{"compound": "CaRe2O8", "space_group": "P-3m1", "method": "r2SCAN+rVV10", "nearest neighbours (Re–O) [Å]": 1.71, "nearest neighbours (Ca–O) [Å]": 2.33}